Computed values

r2SCAN with semicore states gives an O atom (bonded to 2 Ga and 1 Zn at 1.81 to 1.92 Å) in amorphous InGaZnO₄ cooled from the melt at 3 K/ps (sample 4, generated by quenching, no defect introduced) (remark: such values missed their lab check; a learned potential made the glass) a quadrupole coupling C_Q of ¹⁷O of 5.80 MHz.